Calculated properties

* MoO2Cl(a) → MoOCl(a) + O(a) on the Mo(110) facet: harmonic transition-state theory on optB88-vdW//rev-vdW-DF2 (remark: the same calculation in rev-vdW-DF2 missed its lab check on barriers) log10 kf(200 °C) in s⁻¹ 9.1, log10 kf(300 °C) in s⁻¹ 9.8, log10 kf(400 °C) in s⁻¹ 10.3, common logarithm of the rate constant of the back reaction in s⁻¹ per site, at 300 °C and unit coverages 4.3
* Ru(CH3)(CO)(ads) → Ru(CH3)(ads) + CO(ads) on Ru(0001): harmonic transition-state theory on r2SCAN+rVV10//rev-vdW-DF2 (remark: the same calculation in rev-vdW-DF2 missed its lab check on barriers) log10 kf(200 °C) in s⁻¹ 10.0, log10 kf(300 °C) in s⁻¹ 10.6, log10 kf(400 °C) in s⁻¹ 11.0, common logarithm of the rate constant of the back reaction in s⁻¹ per site, at 300 °C and unit coverages 8.8
* surface reaction SiH3Cl(ad) → SiH3(ad) + Cl(ad) on the Si termination of tetragonal MoSi2(112) in the presence of preadsorbed Si (16.9 atoms per nm²), simulation cell of 1.24 nm² in the surface plane: harmonic transition-state theory on rev-vdW-DF2 (remark: this method missed its lab check on clean surfaces' barriers; the surface itself rearranges; the layer rearranges into a lower form than its reference; the layer has a lower arrangement that the search missed; counts from the reactant's rearranged layer) log10 kf(200 °C) in s⁻¹ 5.2, log10 kf(300 °C) in s⁻¹ 6.3, log10 kf(400 °C) in s⁻¹ 7.2, common logarithm of the rate constant of the back reaction in s⁻¹ per site, at 300 °C and unit coverages -5.4
* reaction Rh(CH2CHCCH2)(Cp)* → Rh(Cp)* + CH2CHCCH2* on Rh(111): harmonic transition-state theory on rev-vdW-DF2 (remark: this method missed its lab check on barriers) log10 kf(200 °C) in s⁻¹ 11.7, log10 kf(300 °C) in s⁻¹ 11.9, log10 kf(400 °C) in s⁻¹ 12.0, common logarithm of the rate constant of the back reaction in s⁻¹ per site, at 300 °C and unit coverages 11.7
* the reaction CH2CC(O)CHCCC* → CHCC(O)CHCCC* + H* on Ir(211): harmonic transition-state theory on optB88-vdW//rev-vdW-DF2 (remark: the same calculation in rev-vdW-DF2 missed its lab check on barriers) log10 kf(200 °C) in s⁻¹ 4.4, log10 kf(300 °C) in s⁻¹ 5.9, log10 kf(400 °C) in s⁻¹ 7.0, common logarithm of the rate constant of the back reaction in s⁻¹ per site, at 300 °C and unit coverages 3.6
* reaction (Cp)* → CHCHCHCHCH* on Al/Rh-terminated RhAl(110): harmonic transition-state theory on rev-vdW-DF2 (remark: this method missed its lab check on barriers) log10 kf(200 °C) in s⁻¹ -4.2, log10 kf(300 °C) in s⁻¹ -1.2, log10 kf(400 °C) in s⁻¹ 0.8, log10 kb(300 °C) in s⁻¹, backward reaction 7.4
* the reaction cyclo[C(CH2CH3)CH2CH2CH2CH2]* → cyclo[C(CH2CH3)CH2CH2CH2CH]* + H* on Al-terminated RuAl(100): harmonic transition-state theory on rev-vdW-DF2 (remark: this method missed its lab check on barriers) log10 kf(200 °C) in s⁻¹ 2.9, log10 kf(300 °C) in s⁻¹ 4.8, log10 kf(400 °C) in s⁻¹ 6.1, common logarithm of the rate constant of the back reaction in s⁻¹ per site, at 300 °C and unit coverages 5.4
* SiH3I* dissociation to SiH3* + I* on Ni-terminated δ-Ni2Si(100) (cell axes ordered b < a < c): harmonic transition-state theory on optB88-vdW//rev-vdW-DF2 (remark: the same calculation in rev-vdW-DF2 missed its lab check on barriers; it probably has a faster way to split) log10 kf(200 °C) in s⁻¹ 9.7, log10 kf(300 °C) in s⁻¹ 10.3, log10 kf(400 °C) in s⁻¹ 10.6, common logarithm of the rate constant of the back reaction in s⁻¹ per site, at 300 °C and unit coverages 3.5, log10 of the reactive sticking probability at 300 °C 0.0
* SiCl2I* dissociation into SiCl2* and I* on the Si-terminated C49-TiSi2(021) surface (a < c < b): harmonic transition-state theory on rev-vdW-DF2 (remark: this method missed its lab check on barriers; the surface itself rearranges; a bond is so stretched that an adsorbate may be little more than its pieces) log10 kf(200 °C) in s⁻¹ 9.5, log10 kf(300 °C) in s⁻¹ 10.2, log10 kf(400 °C) in s⁻¹ 10.7
* the reaction SiCl3OC(CH3)(CHC(CH3)(O))* → acac* + SiCl3* on Si-terminated NiSi2(111), acac: acetylacetonate: harmonic transition-state theory on RPBE//rev-vdW-DF2 (remark: a lower, chelated state may have been missed; only an estimate, as no saddle converged) log10 kf(200 °C) in s⁻¹ -1.2, log10 kf(300 °C) in s⁻¹ 1.3, log10 kf(400 °C) in s⁻¹ 3.1
* reaction cyclo[CH2CH2CH2CH2CH2]* → cyclo[CH2CH2CH2CH2CH]* + H* on N-terminated ε-TaN(10-11): harmonic transition-state theory on optB88-vdW//rev-vdW-DF2 (remark: the same calculation in rev-vdW-DF2 missed its lab check on barriers) log10 kf(200 °C) in s⁻¹ 9.4, log10 kf(300 °C) in s⁻¹ 9.8, log10 kf(400 °C) in s⁻¹ 10.2, common logarithm of the rate constant of the back reaction in s⁻¹ per site, at 300 °C and unit coverages 1.5, log10 of the reactive sticking probability at 300 °C -0.1
* dissociation of adsorbed Al(CH3CH(CH2)CH3)3 into adsorbed Al(CH3CH(CH2)CH3)2 and CH3CH(CH2)CH3 on Al/Ni-terminated NiAl(110): harmonic transition-state theory on r2SCAN+rVV10//rev-vdW-DF2 (remark: the same calculation in rev-vdW-DF2 missed its lab check on barriers) log10 kf(200 °C) in s⁻¹ 12.0, log10 kf(300 °C) in s⁻¹ 12.1, log10 kf(400 °C) in s⁻¹ 12.1, common logarithm of the rate constant of the back reaction in s⁻¹ per site, at 300 °C and unit coverages 7.5, log10 of the reactive sticking probability at 300 °C 0.0
* CH3C(CH2)CH3(a) → CH3C(CH2)CH2(a) + H(a) on the W(110) facet: harmonic transition-state theory on r2SCAN+rVV10//rev-vdW-DF2 (remark: the same calculation in rev-vdW-DF2 missed its lab check on barriers) log10 kf(200 °C) in s⁻¹ 8.5, log10 kf(300 °C) in s⁻¹ 9.4, log10 kf(400 °C) in s⁻¹ 10.0, common logarithm of the rate constant of the back reaction in s⁻¹ per site, at 300 °C and unit coverages -1.1, log10 of the reactive sticking probability at 300 °C 0.0